DFT results

Ba3 Ca1 Mg1 (Cmcm), (0 0 1) slab, film thickness 9.3 Å
functional: DFT (r2SCAN)
mean distance to the nearest neighbour: 3.814 Å
distance between the film's outermost nuclei: 6.953 Å
shortest distance between two atoms: 3.569 Å

Bi2 Sn1 Zn1 (I4̄2d), (1 1 0) slab, film thickness 6.9 Å
functional: DFT (r2SCAN)
mean distance to the nearest neighbour: 2.774 Å
distance between the film's outermost nuclei: 5.191 Å
shortest distance between two atoms: 2.706 Å

In2 Ir1 (I4/mcm), (1 0 1) slab, film thickness 8.5 Å
functional: DFT (r2SCAN)
mean distance to the nearest neighbour: 2.679 Å
distance between the film's outermost nuclei: 7.290 Å
shortest distance between two atoms: 2.643 Å

B2 Rh2 Sr1 (Fddd), (0 1 0) slab, film thickness 4.7 Å
functional: DFT (r2SCAN)
mean distance to the nearest neighbour: 2.157 Å
distance between the film's outermost nuclei: 3.022 Å
shortest distance between two atoms: 1.929 Å

BiSO3F (P21/m), (010) surface, 14.2 Å film
functional: DFT (PBEsol)
mean distance to the nearest neighbour: 1.778 Å
distance between the film's outermost nuclei: 12.68 Å
shortest distance between two atoms: 1.511 Å

niobium diphosphide (C2/m), (1 1 0) slab, film thickness 9.0 Å
functional: DFT (r2SCAN)
mean distance to the nearest neighbour: 2.420 Å
distance between the film's outermost nuclei: 8.204 Å
shortest distance between two atoms: 2.157 Å

Al2 Ge1 Mg1 O6 (C2/c), (1 0 0) slab, film thickness 7.9 Å
functional: DFT (PBEsol)
mean distance to the nearest neighbour: 1.779 Å
distance between the film's outermost nuclei: 7.102 Å
shortest distance between two atoms: 1.705 Å

Ga1 Ir1 Zr4 (I422), (1 0 0) slab, film thickness 6.6 Å
functional: DFT (r2SCAN)
mean distance to the nearest neighbour: 2.683 Å
distance between the film's outermost nuclei: 4.800 Å
shortest distance between two atoms: 2.577 Å

YGaF6 (Fm-3m), (001) surface, 16.2 Å film
functional: hybrid DFT (HSE06)
mean distance to the nearest neighbour: 1.918 Å
distance between the film's outermost nuclei: 15.98 Å
shortest distance between two atoms: 1.759 Å

Cu2 Ga1 Zr1 (Fm3̄m), (1 1 0) slab, film thickness 6.5 Å
functional: DFT (r2SCAN)
mean distance to the nearest neighbour: 2.644 Å
distance between the film's outermost nuclei: 4.478 Å
shortest distance between two atoms: 2.637 Å

Au6 Ba2 Ge3 (P6̄2m), (101̄0) slab, film thickness 6.8 Å
functional: DFT (r2SCAN)
mean distance to the nearest neighbour: 2.674 Å
distance between the film's outermost nuclei: 4.833 Å
shortest distance between two atoms: 2.527 Å

Sc2Ir3Zn (P-3m1), (10-10) surface, 11.5 Å film
functional: DFT (r2SCAN)
mean distance to the nearest neighbour: 2.622 Å
distance between the film's outermost nuclei: 10.32 Å
shortest distance between two atoms: 2.468 Å

Se1 Sn1 Te1 (C2/m), (1 1 0) slab, film thickness 3.8 Å
functional: DFT (PBEsol)
mean distance to the nearest neighbour: 2.638 Å
distance between the film's outermost nuclei: 3.730 Å
shortest distance between two atoms: 2.566 Å

Ni2 Pt1 Zn3 Zr3 (P6̄2m), (101̄0) slab, film thickness 18.0 Å
functional: DFT (r2SCAN)
mean distance to the nearest neighbour: 2.574 Å
distance between the film's outermost nuclei: 16.50 Å
shortest distance between two atoms: 2.479 Å

Mn3 Mo1 Ti2, slab cut parallel to the (110) plane, roughly 8 Å in thickness, outermost Mn sites occupied by Re
functional: DFT (PBEsol)
mean distance to the nearest neighbour: 2.540 Å
height between the outermost atoms: 6.436 Å
distance from a replaced site to the nearest atom of the rest of the film: 2.544 Å

Al6 Co5 Ru1 (Cmmm), (0 1 0) slab, film thickness 6.0 Å
functional: DFT (r2SCAN)
mean distance to the nearest neighbour: 2.440 Å
distance between the film's outermost nuclei: 4.172 Å
shortest distance between two atoms: 2.392 Å

Co2 Sc1 Ti1 (P4/mmm), (1 1 0) slab, film thickness 4.2 Å
functional: DFT (r2SCAN)
remark: doubtful
mean distance to the nearest neighbour: 2.409 Å
distance between the film's outermost nuclei: 2.484 Å
shortest distance between two atoms: 2.338 Å

Fr5Br2I3 (C2/m), (110) surface, 10.1 Å film
functional: hybrid DFT (HSE06)
mean distance to the nearest neighbour: 3.607 Å
distance between the film's outermost nuclei: 9.257 Å
shortest distance between two atoms: 3.425 Å

Al3 Co2 Rh1 (P4/mmm), (1 1 0) slab, film thickness 4.1 Å
functional: DFT (PBEsol)
mean distance to the nearest neighbour: 2.454 Å
distance between the film's outermost nuclei: 2.428 Å
shortest distance between two atoms: 2.442 Å

C5 Hf6 O1 (C2/m), (0 1 0) slab, film thickness 4.9 Å
functional: DFT (r2SCAN)
mean distance to the nearest neighbour: 2.253 Å
distance between the film's outermost nuclei: 3.140 Å
shortest distance between two atoms: 2.229 Å

HfTiCu3 (P4/nmm), (100) surface, 4.8 Å film
functional: DFT (r2SCAN)
mean distance to the nearest neighbour: 2.571 Å
distance between the film's outermost nuclei: 3.104 Å
shortest distance between two atoms: 2.512 Å

Al2 Ga2 N1 P3 (P3m1), (112̄0) slab, film thickness 7.3 Å
functional: DFT (PBEsol)
mean distance to the nearest neighbour: 2.147 Å
distance between the film's outermost nuclei: 6.330 Å
shortest distance between two atoms: 1.831 Å

Mo1 Ta5 (C2/m), (1 0 0) slab, film thickness 19.6 Å
functional: DFT (r2SCAN)
mean distance to the nearest neighbour: 2.757 Å
distance between the film's outermost nuclei: 17.68 Å
shortest distance between two atoms: 2.669 Å

Cr1 O4 Sc1 (I4₁/amd), (1 1 0) slab, film thickness 9.5 Å
functional: DFT (r2SCAN)
mean distance to the nearest neighbour: 1.748 Å
distance between the film's outermost nuclei: 9.215 Å
shortest distance between two atoms: 1.646 Å

Co1 Ni2 Zn1 (I4/mmm), (1 0 0) slab, film thickness 3.5 Å
functional: DFT (r2SCAN)
mean distance to the nearest neighbour: 2.402 Å
distance between the film's outermost nuclei: 2.245 Å
shortest distance between two atoms: 2.371 Å

Fe1 Ru2 Ta1 (Fm3̄m), (1 1 0) slab, film thickness 4.3 Å
functional: DFT (PBEsol)
mean distance to the nearest neighbour: 2.512 Å
distance between the film's outermost nuclei: 2.165 Å
shortest distance between two atoms: 2.495 Å

Pb2 Se1 Te1 (P2/m), (1 1 0) slab, film thickness 3.8 Å
functional: hybrid DFT (HSE06)
mean distance to the nearest neighbour: 2.832 Å
distance between the film's outermost nuclei: 3.236 Å
shortest distance between two atoms: 2.671 Å

Al4 Co1 Cu2 (Cm), (0 1 0) slab, film thickness 4.1 Å
functional: DFT (PBEsol)
mean distance to the nearest neighbour: 2.461 Å
distance between the film's outermost nuclei: 2.985 Å
shortest distance between two atoms: 2.147 Å

Sc2ZnAl (P4/mmm), (110) surface, 9.3 Å film
functional: DFT (r2SCAN)
mean distance to the nearest neighbour: 2.871 Å
distance between the film's outermost nuclei: 7.356 Å
shortest distance between two atoms: 2.835 Å

Cu2 Zn3 (Fdd2), (1 0 0) slab, film thickness 4.3 Å
functional: DFT (r2SCAN)
mean distance to the nearest neighbour: 2.458 Å
distance between the film's outermost nuclei: 2.591 Å
shortest distance between two atoms: 2.454 Å

Pd4 Te1 (P4̄2₁c), (0 0 1) slab, film thickness 14.4 Å
functional: DFT (r2SCAN)
mean distance to the nearest neighbour: 2.603 Å
distance between the film's outermost nuclei: 12.63 Å
shortest distance between two atoms: 2.581 Å

Mg6 N1 Si2 (Fm3̄m), (1 1 1) slab, film thickness 14.6 Å
functional: DFT (r2SCAN)
mean distance to the nearest neighbour: 2.276 Å
distance between the film's outermost nuclei: 12.32 Å
shortest distance between two atoms: 2.059 Å